Simulation summary

* rhombohedral C2Zr3 [R-3m], same cell size and shape as Ta3C2: LDA (VWN) near-Fermi-level density of states (DOS, window half-width ≈ 0.2 eV) 0.429 states/eV per atom
* rhombohedral GaLaPdZn [R3m]: PBEsol near-Fermi-level density of states (DOS, window half-width ≈ 0.2 eV) 0.819 states/eV per atom, Fermi-surface average of vF 4.053 10⁵ m/s, Hill shear modulus 27.45 GPa, modulus of elasticity (Hill average) 74.29 GPa, c11 153.2 GPa, c12 81.06 GPa
* orthorhombic ordered Sn1.5Si1.5Pb [Amm2]: HSE06 near-Fermi-level density of states (DOS, window half-width ≈ 0.2 eV) 0.060 states/eV per atom
* orthorhombic Ag3Cu3Mo2 [Amm2]: r2SCAN near-Fermi-level density of states (DOS, window half-width ≈ 0.2 eV) 0.823 states/eV per atom
* rutile NbO2 [P42/mnm], at a pressure of 2.5 GPa: r2SCAN+SOC near-Fermi-level density of states (DOS, window half-width ≈ 0.2 eV) 0.463 states/eV per atom
* rhombohedral AsSSc2 [R-3m]: TM near-Fermi-level density of states (DOS, window half-width ≈ 0.2 eV) 0.368 states/eV per atom, Fermi-surface average of vF 6.338 10⁵ m/s
* rhombohedral GaSiTa2 [R3m]: TM near-Fermi-level density of states (DOS, window half-width ≈ 0.2 eV) 0.516 states/eV per atom, Fermi-surface average of vF 4.252 10⁵ m/s
* tetragonal LaRu2ScSn2 [P4mm]: r2SCAN near-Fermi-level density of states (DOS, window half-width ≈ 0.2 eV) 0.542 states/eV per atom, unscreened plasma energy averaged over polarisation directions 2.738 eV, unscreened plasma energy in the basal plane 2.984 eV, Drude plasma energy ħω_p along the c axis 2.165 eV, ρ × λ (directional average) 23.20 10⁻¹⁶ Ω m², (ρλ)_ab 19.18 10⁻¹⁶ Ω m²
* Ta4AlW5 [P4/mmm]: OFR2 near-Fermi-level density of states (DOS, window half-width ≈ 0.2 eV) 0.697 states/eV per atom
* GaAl3N3As [P3m1], -2.4% biaxial strain in the (0001) plane, other dimensions held: LDA near-Fermi-level density of states (DOS, window half-width ≈ 0.2 eV) 0.204 states/eV per atom, mean biaxial stress (tension positive) -8.045 GPa
* CdO [Fm-3m], -1.2% biaxial strain in the (001) plane: BLYP near-Fermi-level density of states (DOS, window half-width ≈ 0.2 eV) 0.227 states/eV per atom, Fermi-surface average of vF 2.092 10⁵ m/s, E_strain 2.066 meV per atom, mean biaxial stress (tension positive) -2.147 GPa
* orthorhombic ScSi2 [Cmcm], same cell size and shape as ScGe2: r2SCAN near-Fermi-level density of states (DOS, window half-width ≈ 0.2 eV) 0.388 states/eV per atom